{"compound": "tetragonal PbF2 (lead fluoride)", "space_group": "No. 92", "method": "GGA-PBEsol", "remark": "doubtful", "lattice constant c [Å]": 8.024}
{"compound": "tetragonal AgBiO2 (silver bismuth oxide)", "space_group": "No. 99", "method": "PBE+D3(BJ)", "remark": "doubtful", "lattice constant c [Å]": 3.656}
{"compound": "SiGe", "space_group": "P-6m2", "system": "+0.8% uniaxial strain along [11-20]", "method": "GGA-PBE", "lattice constant c [Å]": 13.03, "density [g/cm³]": 3.783, "mean distance to the nearest neighbour [Å]": 2.419, "shortest distance from Si to its first shell of neighbours [Å]": 2.391, "longest distance from Si to its first shell of neighbours [Å]": 2.438, "mean transverse strain [%]": -0.139}
{"compound": "tetragonal CoNiGeSi", "space_group": "No. 99", "system": "(100) in-plane biaxial strain of -1.5%", "method": "GGA-PBEsol", "lattice constant c [Å]": 4.707, "density [g/cm³]": 7.663, "mean distance to the nearest neighbour [Å]": 2.323, "shortest distance from Co to its first shell of neighbours [Å]": 2.344, "longest distance from Co to its first shell of neighbours [Å]": 2.698, "strain normal to the (100) plane [%]": 2.511}
{"compound": "trigonal Ti2VSe3Te3", "space_group": "No. 156", "method": "PBE+D3(BJ)", "remark": "doubtful", "lattice constant c [Å]": 18.72}
{"compound": "anatase-type SnO2", "method": "GGA-PBE", "remark": "doubtful", "lattice constant c [Å]": 10.38}
{"compound": "tetragonal HgBa2Ca2Cu3O8", "space_group": "No. 123", "system": "(100) in-plane biaxial strain of +0.75%", "lab value": "unstrained HgBa2Ca2Cu3O8 (Hg-1223, P4/mmm): a = 3.86, c = 15.7 Å", "method": "GGA-PBEsol", "lattice constant c [Å]": 16.08, "density [g/cm³]": 6.101, "mean distance to the nearest neighbour [Å]": 2.101, "shortest distance from Ba to its first shell of neighbours [Å]": 2.721, "longest distance from Ba to its first shell of neighbours [Å]": 2.889, "strain normal to the (100) plane [%]": -0.467}
{"compound": "tetragonal PbTiO3 (lead titanium oxide)", "space_group": "No. 99", "lab value": "a = 3.9, c = 4.14 Å (tetragonal perovskite (E2_1))", "method": "GGA-PBEsol", "remark": "doubtful", "lattice constant c [Å]": 4.173, "shortest distance from Pb to another atom [Å]": 2.517}